Calculated properties

When orthorhombic Ti$_{2}$NbCN$_{2}$ (No. 38) is calculated with r²SCAN, the longest center-to-vertex distance in the C coordination polyhedron is 2.183 angstrom.
We ran PBEsol on monoclinic ZrTa$_{3}$WC$_{5}$ (No. 8) (+0.75% biaxial strain in the (010) plane) and found that its longest center-to-vertex distance in the C coordination polyhedron is 2.312 angstrom and its strain perpendicular to the (010) plane is -0.481 %.